{"compound": "CHf3N3Ta", "space_group": "Pm-3m", "method": "PET-OMAD-S (machine-learned potential)", "remark": "without LO-TO splitting", "highest zone-center phonon [cm⁻¹]": 595}